DFT results

| Compound | Space group | Case | Theory | Remark | E_surf [J m⁻²] | expt. |
|---|---|---|---|---|---|---|
| t-ZrO₂ | - | (100) surface plane, 14.3 Å film | DFT (r2SCAN) | doubtful: the cells may differ in a second way, such as a distortion that only some of them made, so their differences needn't come from the stated change | 1.30 | ZrO2 (tetragonal, P42/nmc): mean surface energy = 0.9 J/m² (nanostructure, surface enthalpy, nanocrystalline samples, area from XRD crystallite size, oxide melt solution calorimetry) |
| Ge₂STe | Cm | (010) surface plane, 8.1 Å film | DFT (PBEsol) | doubtful: it includes the strain energy of another functional's geometry | 0.34 | - |
| GeSb₂Se₂Te₂ | R3̄m | (101̄1) surface plane, 7.1 Å film | r2SCAN+rVV10 | doubtful: it includes the strain energy of another functional's geometry | 0.31 | - |
| Ta₃Cu | Pm3̄m | (111) surface plane, 9.3 Å film | PW91 | doubtful: it includes the strain energy of another functional's geometry | 2.41 | - |
| CrB₄ | Immm | (110) surface plane, 9.7 Å film | DFT (PBEsol) | - | 2.66 | - |
| MgZnTe2 | R3m | (11-20) surface, 8.8 Å film | SevenNet-0 (machine-learned potential) | - | 0.25 | - |
| Rb6PAs | P-6m2 | (11-20) surface, 9.2 Å film | DFT (PBE) | - | 0.19 | - |
| WGeSi | P4/nmm | (100) surface plane, 9.8 Å film | PET-MAD-S 1.6 (machine-learned potential) | - | 2.41 | - |
| Sc₂O₃ | C2/m | (100) surface plane, 5.6 Å film | DFT (r2SCAN) | - | 1.04 | - |
| wolframite InTaO₄ | P2/c | (001) surface plane, 5.2 Å film | PET-OMAD-S (machine-learned potential) | - | 1.32 | - |
| Ni₂B | I4/mcm | (100) surface plane, 7.4 Å film | DFT (r2SCAN) | - | 2.95 | - |
| orthorhombic PdSi | - | (010) surface plane, 3.4 Å film | DFT (PBEsol) | - | 1.54 | - |
| VFeCoAl | F-43m | (110) surface, 7.9 Å film | DFT-LDA | - | 2.65 | - |
| wurtzite ZnS | P6₃mc | (101̄0) surface plane, 16.4 Å film | DFT (PBEsol) | - | 0.48 | - |
| ZrTa₂C₃ | Pmmn | (010) surface plane, 4.6 Å film | DFT (PBE) | - | 1.70 | - |
| InCu₃O₂ | R3̄m | (0001) surface plane, 6.5 Å film | SevenNet-l3i5 (machine-learned potential) | - | 0.16 | - |